Zn7S2Se2Te3 (R3m)
functional: PET-OMat-S+D3(BJ) (machine-learned potential)
C44: 21.65 GPa
Poisson's ratio from the Hill-averaged bulk and shear moduli: 0.306
polycrystalline longitudinal sound velocity: 4.167 km/s
polycrystalline transverse sound velocity: 2.204 km/s
Debye characteristic temperature from elastic data: 254.1 K

CoPtW2P4 (P-3m1)
functional: SevenNet-0 (machine-learned potential)
remark: doubtful: it relaxed to a cell whose proportions differ from the given one's by over 8%
C44: 51.42 GPa
Poisson's ratio from the Hill-averaged bulk and shear moduli: 0.427
polycrystalline longitudinal sound velocity: 4.508 km/s
polycrystalline transverse sound velocity: 1.607 km/s
Debye characteristic temperature from elastic data: 222.2 K

MgHf4InC2 (P-6m2)
functional: SevenNet-0 (machine-learned potential)
C44: 27.15 GPa
Poisson's ratio from the Hill-averaged bulk and shear moduli: 0.336
polycrystalline longitudinal sound velocity: 3.970 km/s
polycrystalline transverse sound velocity: 1.975 km/s
Debye characteristic temperature from elastic data: 250.5 K

C2NbMo3 (P-3m1)
functional: PET-MAD-S 1.6 (machine-learned potential)
C44: 81.16 GPa
maximum zone-centre phonon frequency ω_max of the modelled cell: 665.2 1/cm
energy relative to the composition-weighted average of CMo2 and CNb2 in their P-3m1 forms: -16.71 meV atom⁻¹
Poisson's ratio from the Hill-averaged bulk and shear moduli: 0.317
polycrystalline longitudinal sound velocity: 6.658 km/s
polycrystalline transverse sound velocity: 3.444 km/s

Al2NP (R3m)
functional: N12
C44: 58.81 GPa
Poisson's ratio from the Hill-averaged bulk and shear moduli: 0.284
Vickers hardness (empirical model): 8.886 GPa
polycrystalline longitudinal sound velocity: 8.252 km/s
polycrystalline transverse sound velocity: 4.530 km/s
Debye characteristic temperature from elastic data: 619.1 K

Cd2ZnSe2Te (I-4m2)
functional: PET-OMat-S (machine-learned potential)
C44: 20.30 GPa
Poisson's ratio from the Hill-averaged bulk and shear moduli: 0.331
polycrystalline longitudinal sound velocity: 3.498 km/s
polycrystalline transverse sound velocity: 1.757 km/s
Debye characteristic temperature from elastic data: 189.5 K

MgHfAuZn (F-43m)
functional: LDA
C44: 86.67 GPa
Poisson's ratio from the Hill-averaged bulk and shear moduli: 0.321
polycrystalline longitudinal sound velocity: 4.249 km/s
polycrystalline transverse sound velocity: 2.180 km/s
Debye characteristic temperature from elastic data: 284.5 K

Zr4O2SbS (P-6m2)
functional: PBEsol
C44: 87.82 GPa
Poisson's ratio from the Hill-averaged bulk and shear moduli: 0.323
polycrystalline longitudinal sound velocity: 5.771 km/s
polycrystalline transverse sound velocity: 2.950 km/s
Debye characteristic temperature from elastic data: 392.8 K

Pb3GeO8 (R-3)
functional: PET-OMat-S (machine-learned potential)
C44: 48.44 GPa
Poisson's ratio from the Hill-averaged bulk and shear moduli: 0.305
polycrystalline longitudinal sound velocity: 4.914 km/s
polycrystalline transverse sound velocity: 2.602 km/s
Debye characteristic temperature from elastic data: 375.1 K

CsKLi2Te2 (P-3m1)
functional: PET-OMAD-S (machine-learned potential)
C44: 11.85 GPa
Poisson's ratio from the Hill-averaged bulk and shear moduli: 0.232
polycrystalline longitudinal sound velocity: 2.905 km/s
polycrystalline transverse sound velocity: 1.717 km/s
Debye characteristic temperature from elastic data: 178.2 K

CaYB4 (P6/mmm)
functional: PET-OMat-S (machine-learned potential)
C44: 100.2 GPa
Poisson's ratio from the Hill-averaged bulk and shear moduli: 0.154
polycrystalline longitudinal sound velocity: 8.278 km/s
polycrystalline transverse sound velocity: 5.294 km/s
Debye characteristic temperature from elastic data: 752.2 K

BaTiN2 (I-42d)
functional: SevenNet-0+D3(BJ) (machine-learned potential)
C44: 35.00 GPa
Poisson's ratio from the Hill-averaged bulk and shear moduli: 0.367
polycrystalline longitudinal sound velocity: 4.960 km/s
polycrystalline transverse sound velocity: 2.273 km/s
Debye characteristic temperature from elastic data: 296.5 K

HgZn3STe3 (R3m)
functional: Stillinger-Weber (force field)
C44: 20.37 GPa
Poisson's ratio from the Hill-averaged bulk and shear moduli: 0.345
polycrystalline longitudinal sound velocity: 3.864 km/s
polycrystalline transverse sound velocity: 1.881 km/s
Debye characteristic temperature from elastic data: 209.4 K

GaAl2PSb2 (P3m1)
functional: PBEsol
C44: 27.97 GPa
Poisson's ratio from the Hill-averaged bulk and shear moduli: 0.281
Vickers hardness (empirical model): 4.526 GPa
polycrystalline longitudinal sound velocity: 4.835 km/s
polycrystalline transverse sound velocity: 2.669 km/s
Debye characteristic temperature from elastic data: 298.1 K

CsRhSe2 (R-3m)
functional: PET-OMat-S (machine-learned potential)
C44: 21.89 GPa
Poisson's ratio from the Hill-averaged bulk and shear moduli: 0.286
polycrystalline longitudinal sound velocity: 3.615 km/s
polycrystalline transverse sound velocity: 1.980 km/s
Debye characteristic temperature from elastic data: 221.6 K

Mo3N2 (R-3m)
functional: SevenNet-0 (machine-learned potential)
C44: 66.77 GPa
Poisson's ratio from the Hill-averaged bulk and shear moduli: 0.378
polycrystalline longitudinal sound velocity: 7.074 km/s
polycrystalline transverse sound velocity: 3.139 km/s
Debye characteristic temperature from elastic data: 468.6 K

MgIn2HfO6 (R3)
functional: MACE-MPA-0 (machine-learned potential)
C44: 63.89 GPa
maximum zone-centre phonon frequency ω_max of the modelled cell: 638.6 1/cm
Poisson's ratio from the Hill-averaged bulk and shear moduli: 0.303
polycrystalline longitudinal sound velocity: 5.808 km/s
polycrystalline transverse sound velocity: 3.090 km/s
Debye characteristic temperature from elastic data: 443.6 K

Pd2P (Fm-3m)
functional: LDA
C44: 46.63 GPa
Poisson's ratio from the Hill-averaged bulk and shear moduli: 0.410
polycrystalline longitudinal sound velocity: 5.153 km/s
polycrystalline transverse sound velocity: 2.010 km/s
Debye characteristic temperature from elastic data: 276.7 K

Na2HfWO6 (R-3)
functional: MACE-MPA-0 (machine-learned potential)
C44: 10.90 GPa
Poisson's ratio from the Hill-averaged bulk and shear moduli: 0.378
polycrystalline longitudinal sound velocity: 5.006 km/s
polycrystalline transverse sound velocity: 2.219 km/s
Debye characteristic temperature from elastic data: 321.6 K

BaAgGa3 (I4mm)
functional: MACE-MPA-0 (machine-learned potential)
C44: 30.62 GPa
Poisson's ratio from the Hill-averaged bulk and shear moduli: 0.275
polycrystalline longitudinal sound velocity: 3.401 km/s
polycrystalline transverse sound velocity: 1.895 km/s
Debye characteristic temperature from elastic data: 218.9 K

Hf4Ru (I4/m)
functional: PET-MAD-S 1.6 (machine-learned potential)
C44: 66.47 GPa
Poisson's ratio from the Hill-averaged bulk and shear moduli: 0.323
polycrystalline longitudinal sound velocity: 3.530 km/s
polycrystalline transverse sound velocity: 1.806 km/s
Debye characteristic temperature from elastic data: 221.7 K

MgCd4S3Te2 (R3m)
functional: MACE-MPA-0 (machine-learned potential)
C44: 11.56 GPa
Poisson's ratio from the Hill-averaged bulk and shear moduli: 0.353
polycrystalline longitudinal sound velocity: 3.611 km/s
polycrystalline transverse sound velocity: 1.722 km/s
Debye characteristic temperature from elastic data: 185.6 K

LaHfSbO6 (P312)
functional: PET-MAD-S 1.6 (machine-learned potential)
C44: 56.34 GPa
Poisson's ratio from the Hill-averaged bulk and shear moduli: 0.317
polycrystalline longitudinal sound velocity: 5.503 km/s
polycrystalline transverse sound velocity: 2.847 km/s
Debye characteristic temperature from elastic data: 390.1 K

WV2C2 (R-3m)
functional: SevenNet-0 (machine-learned potential)
C44: 65.91 GPa
Poisson's ratio from the Hill-averaged bulk and shear moduli: 0.353
polycrystalline longitudinal sound velocity: 5.392 km/s
polycrystalline transverse sound velocity: 2.567 km/s
Debye characteristic temperature from elastic data: 387.9 K